Calculated properties

According to HSE06, a Mg atom occupying a Si lattice site in 3C-CSi in F-43m, #216 (3C polytype, charge -1, spin 1/2, about C3v symmetry, nucleus: Si with 4 C at 1.88 to 1.89 Å, 3.38 Å from the atom with the most spin, mean of 3 alike) (remark: the isotropic part lacks core polarization) has a ²⁹Si A-tensor principal component of least magnitude of 2.61 MHz, an intermediate-magnitude principal value of the ²⁹Si hyperfine tensor of 3.53 MHz and a ²⁹Si A-tensor eigenvalue of greatest magnitude of 3.78 MHz.
According to PBEsol on r²SCAN geometries, Ir migration by the vacancy mechanism in TaSi2 in P6222 (on Si's site, paired with a vacancy of Si) (remark: not checked against measurements) has a vacancy–solute binding energy, positive for attraction of 0.31 eV.
At the PBEsol on HSE06 geometries level, a N atom occupying an O lattice site adjacent to a N atom occupying an O lattice site in monoclinic GaInO4Zn in P2/m, #10 (Ga and Zn ordered in rows, charge -1, spin 1/2, on the O site with 2 Ga and 2 Zn at a mean 2.03 Å and the O site with 2 Ga and 2 Zn at a mean 2.03 Å, about C1 symmetry, nucleus: Zn with 1 N at 1.98 Å and 3 O at 1.98 to 2.01 Å, 1.98 Å from the atom with the most spin) shows an eQV_zz/h (⁶⁷Zn) of -12.9 MHz and a Voronoi atomic spin population ρ of 0.012 electrons.
At the r²SCAN molecular dynamics level, the recoil ejection of Hf from the surface of reconstructed clean monoclinic HfO2(001) in which each replaced O then gave way to 2 Br, at 0.9 per nm² (kick along the outward normal to the Hf atom, which has 5 Hf-O and 1 Hf-Br bonds to the surface and lies 1.92 Å below the highest atom, 1.06 nm² cell at 0 K, one trajectory after a recoil of 14.96 eV, the departing fragment being the kicked atoms with any ligands that hung on them, less any that have broken away) (remark: may be off, as the trajectory didn't conserve energy well) shows an out-of-plane kinetic energy of the departing fragment at 14.42 fs of 13.06 eV, an out-of-plane kinetic energy of the departing fragment at 26.81 fs of 11.01 eV, an out-of-plane kinetic energy of the departing fragment at 43.08 fs of 9.23 eV, an out-of-plane kinetic energy of the departing fragment at 60.53 fs of 8.03 eV, an out-of-plane kinetic energy of the departing fragment at 78.53 fs of 5.22 eV and an out-of-plane kinetic energy of the departing fragment at 101.16 fs of 3.18 eV.
According to RPBE on r²SCAN geometries, Li-for-Ti substitution in amorphous TiSi (averaged over the different sites) (remark: not checked against measurements; a learned potential made the glass; sites were chosen for an easy hop of the host's atom) has an attractive interaction energy with a neighbouring Ti vacancy (negative if repulsive) of -0.06 eV and a vacancy-mediated migration barrier into an adjacent Ti vacancy of 0.27 eV.
According to r²SCAN, Zr solute at the Σ9 (111)/(-1-15)[1-10] asymmetric tilt GB in fcc Cu (solute at the most compressed Cu site of the GB, 1 atom per 1.00 nm²) (remark: this method missed its lab check) has a segregation energy relative to a substitutional site in bulk Cu (negative = favorable segregation) of 0.49 eV.
At the r²SCAN level, a free-standing 0.52 nm thick (010) film of PdSi in Pnma (3 atomic layers) shows a g(E_F), electronic density of states per atom at the Fermi level of 0.333 states/(eV atom).
According to ωB97M-V/C-PCM//B3LYP-D4 with no outer waters and a literature proton hydration energy, the aqueous half-reaction [Cu(C6H15NO3)(H2O)]²⁺ + e⁻ ⇌ [Cu(C6H15NO3)(H2O)]⁺ (ligand, in any protonation state: triethanolamine) (remark: the same calculation in ωB97M-V/SMD missed its lab check; a structure keeps a stray imaginary mode) has a standard redox potential (vs. SHE) of 0.65 V.
At the HSE06 level, a near-interface indium vacancy in the Al2O3/As-terminated In0.5Ga0.5As(001) stack (8.4 Å from interface 2 on the In0.5Ga0.5As side, lower As-terminated In0.5Ga0.5As (001) abutting Al2O3, 4×As coordination) (remark: one site in one model; one charge is only metastable; the defect moves or rebonds away from this site; not converged with the cell's size; this method missed its lab check; includes rebonding) shows a vertical CTL from q = +1 to q = 0 with respect to the In0.5Ga0.5As VBM of 0.93 eV, an E(q = 0, geometry of q = +1) − E(q = 0, relaxed geometry) of 0.19 eV, a vertical CTL from q = 0 to q = +1 with respect to the In0.5Ga0.5As VBM of 0.12 eV, an E(q = +1, geometry of q = 0) − E(q = +1, relaxed geometry) of 0.62 eV and a configuration-coordinate difference ΔQ between the +1 and 0 charge states of 35.5 amu^½ Å.
According to DD-PBE0 on HSE06 geometries, a Cr atom occupying a Ti lattice site in anatase O2Ti (charge +1, spin 1/2, about Cs symmetry, nucleus: O with 2 Ti at 1.93 to 1.96 Å and 1 Cr at 1.98 Å, 1.98 Å from the atom with the most spin) has an a_iso(¹⁷O) of 1.68 MHz, an anisotropic part b of the ¹⁷O hyperfine interaction (A∥ = a_iso + 2b) of 1.80 MHz, an oxygen-17 quadrupole coupling constant (QCC) of -2.96 MHz and a Voronoi atomic spin population ρ of -0.010 electrons.
At the r²SCAN level, a Ga atom (bonded to 5 O at 1.85 to 1.99 Å) in a-InGaZnO (In:Ga:Zn = 2:3:1) (undefected host, quenched structure no. 4) (remark: such values missed their lab check; a learned potential made the glass; the sign means little, as η is near 1) shows a ⁷¹Ga quadrupole coupling constant (C_Q) of -7.1 MHz and an electric-field-gradient (EFG) asymmetry η of 0.92.
According to r²SCAN-D4//ωB97X-D3(BJ), the reactant-side complex (gas-phase ligand exchange, PtF6 + SiH3N(CH3)2 → Pt(N(CH3)2)F5 + SiH3F) (S = 1) (remark: not checked against measurements; strong spin-orbit coupling is left out) has a H − H(separated reactants) at 298 K of -213.0 kJ/mol.
At the r²SCAN level, a Zn atom (with a share of the trapped electrons; neighbours O at 1.91, 1.95 and 2.02 Å; nearest metal In at 2.60 Å; 2.06 Å from the defect) at an O vacancy with one H 3.1 Å away (charge -1; as H on metal; the missing O was bonded to 2 Ga and 1 Zn; the metals nearest to the vacant site are In at 1.8 Å, Zn at 2.1 Å, Ga at 2.7 Å, In at 3.0 Å and Ga at 3.1 Å) in a-InGaZnO (In:Ga:Zn = 1:1:2) (remark: not checked against measurements; a learned potential made the glass; it may ionize in a larger cell; metals trap two of the electrons, and in HSE06 such forms are almost never as stable as charge +1; without the cell's charged background, about 0.2 eV higher per unit of positive charge; with the core hole its sign may differ) shows a Zn 1s BE shift (initial state only) vs. mean Zn BE of the defect-free film of 0.23 eV and a ΔE_B(Zn 1s, initial state) with respect to the same site in the defect-free cell of 0.43 eV.
According to r²SCAN, B on Ga's site next to interstitial F in wurtzite GaN in P63mc (charge 0, C1 but nearly Cs symmetry, local vibrational mode: the highest of 7, shared by the defect's B and F) has a harmonic vibrational frequency shift on substituting ¹⁰B for the defect's ¹¹B of 36.3 1/cm.
At the r²SCAN+rVV10//rev-vdW-DF2 level, atomic Al adsorbed on Al-terminated RuAl(100) precovered with 14.9 Al per nm² (surface cell area 1.61 nm²) (remark: the same calculation in rev-vdW-DF2 missed its lab check on clean surfaces; the layer is metastable; the clean surface's cell may differ in width) shows an adsorption energy difference from the bare surface (positive if weaker) of -1.06 eV.
At the HSE06-D3(BJ)//r²SCAN+rVV10 level, the etch step (*O)3Si(NH2) + HF(g) → (*O)3SiF + NH3(g) (HF replacing NH2, with a neighbouring group of the surface as the proton's relay) on α-cristobalite SiO2(101) with 4.9 NH2 per nm² (1.63 nm² surface cell) (remark: not checked against measurements; the surface is metastable, as it has a lower form) shows a reactant adsorption energy (negative if bound) of -0.66 eV, an energy of reaction for infinitely separated reactants and products of -0.75 eV, a ΔE_rxn from isolated reactants to adsorbed products (before desorption) of -1.04 eV and an energy required to desorb the volatile reaction product of 0.29 eV.
According to HISS, the molecular N2 interstitial defect in amorphous InGaO (In/Ga = 3/1) (average over sites adjacent to voids) (remark: a learned potential made the glass; not checked against measurements; a lower hop is often missed; one hop doesn't show how mobile it is) has a lowest E_m (single N2 hop, q = 0) of 1.85 eV.
According to RPBE on PBEsol geometries, scandium replacing tungsten at the 71-degree mixed (1/2)⟨111⟩ dislocation in cubic W in Im-3m, #229 (dislocation with b = 1/2⟨111⟩ lying along ⟨111⟩ in the (110) slip plane, defect–image distance 8.2 Å along the line) (remark: the same calculation in r2SCAN missed its lab check) has a dislocation binding energy E_b (E_b > 0 means attraction) of 0.76 eV.
According to r²SCAN with a full core hole, an O atom (neighbours In at 2.14 Å (which has 5 O), In at 2.15 Å (5 O), In at 2.26 Å (6 O), In at 2.40 Å (5 O); 2.37 Å from the defect) at an O vacancy (charge +2; the missing O was bonded to 4 In; nearest metals In at 2.1 Å, In at 2.2 Å, In at 2.5 Å, In at 2.6 Å and Zn at 3.4 Å) in a-InGaZnO (In:Ga:Zn = 10:1:1) (remark: such values missed their lab check; a learned potential made the glass) has an O K-edge absorption onset shift relative to the same atom without the defect of -0.47 eV and a centre-of-gravity shift of the O K-edge absorption spectrum with respect to the same atom in the defect-free cell of -0.14 eV.
According to PBEsol on HSE06 geometries, an O atom occupying a P lattice site adjacent to a Cd atom occupying a Ga lattice site in GaP (charge -1, spin 1/2, about C3v symmetry, nucleus: Cd with 1 O at 2.43 Å and 3 P at 2.52 Å, part of the defect, 3.49 Å from the atom with the most spin) (remark: this charge is never the stable one; probably depends on the cell's size) has a Voronoi atomic spin population ρ of 0.049 electrons.
According to r²SCAN ΔSCF on HSE06 geometries, an O atom (bonded to 3 Al at 1.78 to 1.83 Å; 2.5 Å from the defect's centre; 0.6 Å into the amorphous Al2O3 from the interface) at interstitial H (charge -1; 1.4 Å into the amorphous SiO2 from the interface) in a stack of a-Al2O3/a-SiO2 stack (remark: atoms' shifts narrowly missed their lab check; one small model of the interface) has an O 1s binding energy shift relative to the average inside the defect-free amorphous Al2O3 of -0.12 eV.
At the HSE06 ΔSCF on HSE06+D3(BJ) geometries level, a W atom (bonded to 5 Se at 2.47 to 2.52 Å; 2.9 Å from the defect's centre; 3.0 Å into the monolayer WSe2 from the other interface) at a Se vacancy with added 2 F (charge -1; spin moment 1 μB; 1.3 Å into the monolayer WSe2 from the interface) in a stack of amorphous HfO2 on monolayer WSe2 (remark: atoms' shifts narrowly missed their lab check; one small model of the interface; the mean of any spin-split line) shows a W 4f chemical shift relative to the same atom in the absence of the defect of -0.51 eV.
At the DD-r²SCAN level, a substitutional Zn impurity adjacent to a substitutional Sb impurity in Si (lowest-energy configuration for each charge state) shows a transition level ε(0/1−) measured from the VBM of 0.30 eV, a rate of change with pressure of E_T − E_V for the (0/-1) level of -4 meV/GPa and a d[E_C − ε(0/-1)]/dP of -13 meV/GPa.
At the r²SCAN level, an V atom inserted into amorphous Ni55W45 (relaxation started from the biggest holes in the network, averaged over sites) (remark: not checked against measurements; a learned potential made the glass) shows a solution energy referenced to bulk V of -0.24 eV and a solution energy at the transition state of the lowest-barrier hop (bulk V reference) of 2.20 eV.
At the HSE06 on r²SCAN geometries level, an O atom (bonded to 2 Ga and 1 Zn; 3.37 Å from the defect) at an O vacancy holding one H (charge -1; as H on metal; the missing O was bonded to 1 In, 2 Ga and 1 Zn; nearest metals Ga at 1.8 Å, In at 1.9 Å, Ga at 2.3 Å, Zn at 2.3 Å and Ga at 3.5 Å) in a-InGaZnO (In:Ga:Zn = 3:2:1) (remark: such values missed their lab check; a learned potential made the glass; metals trap two of the electrons, and in HSE06 such forms are almost never as stable as charge +1) shows a ¹⁷O quadrupole coupling C_Q (eQV_zz/h) of 4.72 MHz.
At the HSE06 level, C on O's site next to Sc on Hf's site in HfZrO4 in Pc (polar orthorhombic phase, Hf and Zr in alternate (001) planes, charge +2, spin 1/2, on the O site with 1 Hf and 2 Zr at a mean 2.11 Å, about C1 symmetry, nucleus: Sc with 6 O at 2.04 to 2.17 Å and 1 C at 2.26 Å, part of the defect, 2.26 Å from the atom with the most spin) shows a Voronoi atomic spin population ρ of 0.081 electrons, a s contribution to the site's PAW-sphere spin magnetisation of 0.002 electrons, a PAW-sphere p spin population of the atom of 0.012 electrons and a d-projected spin magnetization within the atom's PAW sphere of 0.072 electrons.
At the ωB97M-V/SMD//B3LYP-D4 with no outer waters level, the aqueous conversion of [Sb(H2PO4)2(OH)(H2O)] (seesaw, singlet, ligand bound by 2 phosphoryl O, protonated at phosphoryl O ×4) to [Sb(HPO4)(H2PO4)(H2O)2] (seesaw, singlet, ligand bound by 2 phosphoryl O, protonated at phosphoryl O ×3) (balanced by liquid water; ligand, in any protonation state: phosphate) (remark: not checked against measurements) shows a standard free energy change ΔG° at 25 °C of 10.8 kJ/mol.
According to DD-PBE0 on HSE06 geometries, a Si atom occupying an Y lattice site in cubic O3Y2 in Ia-3, #206 (charge 0, spin 1/2, on the Y site with 6 O at a mean 2.28 Å, about C1 symmetry, nucleus: O with 4 Y at 2.23 to 2.30 Å, 4.26 Å from the atom with the most spin, mean of 2 alike) (remark: this charge is never the stable one) has an a_iso(¹⁷O) of -18.1 MHz, an anisotropic part b of the ¹⁷O hyperfine interaction (A∥ = a_iso + 2b) of -3.42 MHz, an oxygen-17 quadrupole coupling constant (QCC) of -1.02 MHz and a Voronoi atomic spin population ρ of 0.065 electrons.
According to RPBE//rev-vdW-DF2, the fragmentation of surface-bound SiBrN(CH3)2 into N(CH3)2 and SiBr adsorbates on ZrSi2(021) (Si as the terminating layer, unit cell edges c < a < b) has an activation energy from the adsorbed reactant of 0.58 eV.
According to TASK, an As vacancy near the interface of pseudomorphic In0.5Al0.5As on In0.5Ga0.5As(001) (6.6 Å into the In0.5Ga0.5As from interface 1, at a site bonded to 2 Ga + 2 In) (remark: one site in one model; one charge is only metastable; not converged with the cell's size; the same calculation in HSE06 missed its lab check) has a thermodynamic charge-state transition energy (-1/-2) from the valence band top of In0.5Ga0.5As of 1.12 eV.
At the ωB97M-V//r²SCAN+rVV10 level, the ligand transfer F* + SiCl4 → Cl* + SiFCl3, which hands Cl to a top Li atom (originally bonded to 5 F) on (100) LiF (1.18 nm² surface cell) (remark: r2SCAN+rVV10 missed its lab check on barriers; a higher saddle may lie on the way; a lower path may exist; the saddle covers only a later part of the step) shows a ΔE‡ relative to the adsorbed state of 0.98 eV, an energy of the transition state relative to the isolated reactants of 0.59 eV and an E_a,overall (largest rise from any state to a later one, incl. desorption) of 0.98 eV.
At the r²SCAN level, wurtzite ZnO with Mn on 8.33% of the cation sites (stress-free, one quasi-random Zn44Mn4O48 cell, lowest unconstrained path found for polarization reversal in 48 formula units) (remark: not checked against measurements; a structure has almost no gap, so the k-mesh may be too coarse) shows a polarisation switching barrier of 60.3 meV per formula unit.